First-principles data

Calculations on a Ru interstitial in GaN (charge +1, spin 1/2, about Cs symmetry, nucleus: Ru with 6 N at 2.21 to 2.50 Å and 6 Ga at 2.28 to 2.69 Å, part of the defect and with the most spin) with PBEsol on HSE06 geometries (remark: transition-metal guests' couplings missed their lab check; this charge is never the stable one; the orbital term is left out, and may be large) yield a ¹⁰¹Ru Fermi-contact hyperfine parameter of 6.75 MHz and an axial HFC constant b for Ru-101 (A_parallel = a + 2b) of -27.8 MHz.
Calculations on Ru replacing Ti in tetragonal SrTiO3 (space group I4/mcm, #140) (charge 0, spin 1, about C1 symmetry, nucleus: Ru with 6 O at 1.90 to 2.01 Å, part of the defect and with the most spin) with PBEsol on HSE06 geometries (remark: transition-metal guests' couplings missed their lab check; some of the distortion may be the host's own; the orbital term is left out, and may be large) yield a ¹⁰¹Ru Fermi-contact hyperfine parameter of 45.5 MHz and an axial HFC constant b for Ru-101 (A_parallel = a + 2b) of -14.6 MHz.
With DD-PBE0 on HSE06 geometries, we obtain for a Ru interstitial in alpha-Al2O3 (charge +3, spin 1/2, about C1 symmetry, nucleus: Ru with 6 O at 1.93 to 2.07 Å and 1 Al at 2.26 Å, part of the defect and with the most spin) (remark: transition-metal guests' couplings missed their lab check; the orbital term is left out, and may be large) a ¹⁰¹Ru Fermi-contact hyperfine parameter of 88.0 MHz and an axial HFC constant b for Ru-101 (A_parallel = a + 2b) of 32.9 MHz.